Simulation summary

orthorhombic CuNi(OH)2F2 (space group Fdd2, No. 43); r²SCAN; E_form: -1.43 eV per atom
rhombohedral Cs2U3Ti2O13 (space group R-3m, No. 166); r2SCAN+U; E_form: -3.15 eV per atom
triclinic CaCoO(AsO4) (space group P-1, No. 2); r²SCAN; E_form: -1.95 eV per atom
orthorhombic Cs2CaTe2 (space group Cmc21, No. 36); PBE; E_form: -1.24 eV per atom
hexagonal LiPtAs (space group P63/mmc, No. 194); r²SCAN; E_form: -0.59 eV per atom
double perovskite La2MnCrO6; r²SCAN; E_form: -3.09 eV per atom
Zr2Br3Cl3 (space group P-62m); r2SCAN+rVV10; E_form: -1.85 eV per atom
tetragonal Rb2Te2 (space group I4/mmm, No. 139); r2SCAN+rVV10; E_form: -0.99 eV per atom
monoclinic AgIO3 (space group P21/c, No. 14); r²SCAN; E_form: -0.29 eV per atom; vs experiment: AgIO3 (Pca21): formation enthalpy -42.02 kcal/mol, or -0.3644 eV/atom (298 K)
PbO (space group Aem2); optB86b-vdW; E_form: -1.17 eV per atom; vs experiment: PbO (phase not stated): formation enthalpy -217.86 kJ/mol (298 K)
tetragonal FrCo2F7 (space group P4/mmm, No. 123); r2SCAN+U; E_form: -2.34 eV per atom
trigonal NaTaCl6 (space group P312, No. 149); r²SCAN; E_form: -1.72 eV per atom; vs experiment: NaTaCl6 (phase not stated): formation enthalpy -1288.6 kJ/mol (single crystal, 298 K)